Task: estimate the r²SCAN result for LaPd3Al2 in P6/mmm (remark: metallic, and in good metals electrons carry most of the heat).
Answer: ratio of bulk to shear moduli (K/G) 2.22, longitudinal sound velocity 5.05 km s⁻¹, transverse wave speed cT 2.68 km s⁻¹, mean sound speed 2.99 km s⁻¹, Debye temperature TD 338 K and minimum lattice thermal conductivity 0.83 W/mK

Task: estimate the r2SCAN+rVV10 result for triclinic Ag2AsSe5 in P1, No. 1 (remark: metallic, and in good metals electrons carry most of the heat).
Answer: ratio of bulk to shear moduli (K/G) 3.20, longitudinal sound velocity 2.47 km s⁻¹, transverse wave speed cT 1.16 km s⁻¹, mean sound speed 1.31 km s⁻¹, Debye temperature TD 129 K and minimum lattice thermal conductivity 0.29 W/mK

Q: What does r²SCAN give for orthorhombic Y2Ni2Pt in Immm, No. 71 (remark: metallic, and in good metals electrons carry most of the heat)?
A: The ratio of bulk to shear moduli (K/G) is 4.72, the longitudinal sound velocity is 4.16 km s⁻¹, the transverse wave speed cT is 1.69 km s⁻¹, the mean sound speed is 1.92 km s⁻¹, the Debye temperature TD is 217 K and the minimum lattice thermal conductivity is 0.61 W/mK.

Q: What does r²SCAN give for LaY3Al8 in P3m1 (remark: metallic, and in good metals electrons carry most of the heat)?
A: The ratio of bulk to shear moduli (K/G) is 1.32, the longitudinal sound velocity is 6.22 km s⁻¹, the transverse wave speed cT is 3.81 km s⁻¹, the mean sound speed is 4.21 km s⁻¹, the Debye temperature TD is 456 K and the minimum lattice thermal conductivity is 1.0 W/mK.

Task: estimate the r2SCAN+rVV10 result for monoclinic C12H8CuN6O7 in C2/c, No. 15.
Answer: ratio of bulk to shear moduli (K/G) 2.56, longitudinal sound velocity 4.02 km s⁻¹, transverse wave speed cT 2.04 km s⁻¹, mean sound speed 2.28 km s⁻¹, Debye temperature TD 313 K and minimum lattice thermal conductivity 0.95 W/mK

Task: estimate the r²SCAN result for Hf2RuGe2 in P4/mbm (remark: metallic, and in good metals electrons carry most of the heat).
Answer: ratio of bulk to shear moduli (K/G) 2.11, longitudinal sound velocity 4.93 km s⁻¹, transverse wave speed cT 2.65 km s⁻¹, mean sound speed 2.96 km s⁻¹, Debye temperature TD 343 K and minimum lattice thermal conductivity 0.86 W/mK

Q: What does r2SCAN+rVV10 give for monoclinic Ba2(H2PO3)2(C2O4) in C2/c, No. 15?
A: The ratio of bulk to shear moduli (K/G) is 2.48, the longitudinal sound velocity is 4.76 km s⁻¹, the transverse wave speed cT is 2.44 km s⁻¹, the mean sound speed is 2.73 km s⁻¹, the Debye temperature TD is 353 K and the minimum lattice thermal conductivity is 1.0 W/mK.

Task: estimate the r²SCAN result for BaAl(BO3)F2 in P-62c.
Answer: ratio of bulk to shear moduli (K/G) 1.83, longitudinal sound velocity 5.52 km s⁻¹, transverse wave speed cT 3.10 km s⁻¹, mean sound speed 3.45 km s⁻¹, Debye temperature TD 447 K and minimum lattice thermal conductivity 1.2 W/mK

Q: What does r²SCAN give for CsCl-type MnRh (remark: metallic, and in good metals electrons carry most of the heat)?
A: The ratio of bulk to shear moduli (K/G) is 2.71, the longitudinal sound velocity is 5.26 km s⁻¹, the transverse wave speed cT is 2.62 km s⁻¹, the mean sound speed is 2.94 km s⁻¹, the Debye temperature TD is 363 K and the minimum lattice thermal conductivity is 1.0 W/mK.

Q: What does r2SCAN+U give for orthorhombic DyNi(SO4)(OH)3 in Pnma, No. 62?
A: The ratio of bulk to shear moduli (K/G) is 1.96, the longitudinal sound velocity is 5.44 km s⁻¹, the transverse wave speed cT is 3.00 km s⁻¹, the mean sound speed is 3.34 km s⁻¹, the Debye temperature TD is 462 K and the minimum lattice thermal conductivity is 1.4 W/mK.

Q: What does r2SCAN+U give for Ag2CoF6 in P21/c?
A: The ratio of bulk to shear moduli (K/G) is 2.78, the longitudinal sound velocity is 3.13 km s⁻¹, the transverse wave speed cT is 1.54 km s⁻¹, the mean sound speed is 1.73 km s⁻¹, the Debye temperature TD is 213 K and the minimum lattice thermal conductivity is 0.59 W/mK.

Task: estimate the r2SCAN+U result for monoclinic YCrF5 in P2_1/c, No. 14.
Answer: ratio of bulk to shear moduli (K/G) 1.63, longitudinal sound velocity 3.77 km s⁻¹, transverse wave speed cT 2.19 km s⁻¹, mean sound speed 2.43 km s⁻¹, Debye temperature TD 281 K and minimum lattice thermal conductivity 0.68 W/mK

Task: estimate the r²SCAN result for hexagonal HfZrPt4Al2 in P-6m2, No. 187 (remark: metallic, and in good metals electrons carry most of the heat).
Answer: ratio of bulk to shear moduli (K/G) 2.58, longitudinal sound velocity 4.70 km s⁻¹, transverse wave speed cT 2.38 km s⁻¹, mean sound speed 2.66 km s⁻¹, Debye temperature TD 308 K and minimum lattice thermal conductivity 0.79 W/mK

Q: What does r²SCAN give for monoclinic LaY5N6 in C2/m, No. 12?
A: The ratio of bulk to shear moduli (K/G) is 1.42, the longitudinal sound velocity is 7.19 km s⁻¹, the transverse wave speed cT is 4.33 km s⁻¹, the mean sound speed is 4.79 km s⁻¹, the Debye temperature TD is 574 K and the minimum lattice thermal conductivity is 1.4 W/mK.

Task: estimate the r2SCAN+rVV10 result for monoclinic C11H9NO4 in P2_1, No. 4.
Answer: ratio of bulk to shear moduli (K/G) 2.72, longitudinal sound velocity 3.68 km s⁻¹, transverse wave speed cT 1.83 km s⁻¹, mean sound speed 2.05 km s⁻¹, Debye temperature TD 290 K and minimum lattice thermal conductivity 0.92 W/mK

Task: estimate the r²SCAN result for hexagonal Ca2PtIn3 in P6_3/mmc, No. 194 (remark: metallic, and in good metals electrons carry most of the heat).
Answer: ratio of bulk to shear moduli (K/G) 1.71, longitudinal sound velocity 4.05 km s⁻¹, transverse wave speed cT 2.32 km s⁻¹, mean sound speed 2.58 km s⁻¹, Debye temperature TD 268 K and minimum lattice thermal conductivity 0.59 W/mK

Task: estimate the r²SCAN result for orthorhombic Sr3Cu4 in Cmcm, No. 63 (remark: metallic, and in good metals electrons carry most of the heat).
Answer: ratio of bulk to shear moduli (K/G) 2.19, longitudinal sound velocity 3.53 km s⁻¹, transverse wave speed cT 1.88 km s⁻¹, mean sound speed 2.10 km s⁻¹, Debye temperature TD 216 K and minimum lattice thermal conductivity 0.48 W/mK

Task: estimate the r2SCAN+rVV10 result for SnSb7 in Pm (remark: metallic, and in good metals electrons carry most of the heat).
Answer: ratio of bulk to shear moduli (K/G) 1.70, longitudinal sound velocity 3.21 km s⁻¹, transverse wave speed cT 1.84 km s⁻¹, mean sound speed 2.05 km s⁻¹, Debye temperature TD 195 K and minimum lattice thermal conductivity 0.39 W/mK

Q: What does r²SCAN give for SrCa2TeO6 in P21/c?
A: The ratio of bulk to shear moduli (K/G) is 1.79, the longitudinal sound velocity is 6.34 km s⁻¹, the transverse wave speed cT is 3.59 km s⁻¹, the mean sound speed is 3.99 km s⁻¹, the Debye temperature TD is 495 K and the minimum lattice thermal conductivity is 1.3 W/mK.

Task: estimate the r2SCAN+rVV10 result for tetragonal In3SbSe2 in I4/mmm, No. 139 (remark: metallic, and in good metals electrons carry most of the heat).
Answer: ratio of bulk to shear moduli (K/G) 2.07, longitudinal sound velocity 3.83 km s⁻¹, transverse wave speed cT 2.07 km s⁻¹, mean sound speed 2.31 km s⁻¹, Debye temperature TD 234 K and minimum lattice thermal conductivity 0.51 W/mK

Task: estimate the r²SCAN result for monoclinic Ba2Au2Al in C2/m, No. 12 (remark: metallic, and in good metals electrons carry most of the heat).
Answer: ratio of bulk to shear moduli (K/G) 2.98, longitudinal sound velocity 2.44 km s⁻¹, transverse wave speed cT 1.17 km s⁻¹, mean sound speed 1.32 km s⁻¹, Debye temperature TD 126 K and minimum lattice thermal conductivity 0.27 W/mK

Task: estimate the r²SCAN result for tetragonal Ca4Au3Bi in I4/mmm, No. 139 (remark: metallic, and in good metals electrons carry most of the heat).
Answer: ratio of bulk to shear moduli (K/G) 2.04, longitudinal sound velocity 3.25 km s⁻¹, transverse wave speed cT 1.77 km s⁻¹, mean sound speed 1.97 km s⁻¹, Debye temperature TD 200 K and minimum lattice thermal conductivity 0.44 W/mK

Q: What does r²SCAN give for cubic Ni3AuC in Pm-3m, No. 221 (remark: metallic, and in good metals electrons carry most of the heat)?
A: The ratio of bulk to shear moduli (K/G) is 3.09, the longitudinal sound velocity is 5.24 km s⁻¹, the transverse wave speed cT is 2.49 km s⁻¹, the mean sound speed is 2.80 km s⁻¹, the Debye temperature TD is 375 K and the minimum lattice thermal conductivity is 1.1 W/mK.

Q: What does r²SCAN give for Pt6GaSn in I-42m (remark: metallic, and in good metals electrons carry most of the heat)?
A: The ratio of bulk to shear moduli (K/G) is 3.08, the longitudinal sound velocity is 4.18 km s⁻¹, the transverse wave speed cT is 1.99 km s⁻¹, the mean sound speed is 2.24 km s⁻¹, the Debye temperature TD is 267 K and the minimum lattice thermal conductivity is 0.73 W/mK.